First-principles data

formula & symmetry & theory & remark & result \\
\hline
CdIn$_2$HfO$_6$ & #187 & mBEEF & - & mean density of states in a window of roughly ±0.2 eV centred on E$_F$ 0.100 states/eV per atom \\
Zr2Ni2Cu & C2/c & EAM (force field) & without LO-TO splitting & highest-frequency Γ mode without LO–TO splitting 302 cm⁻¹ \\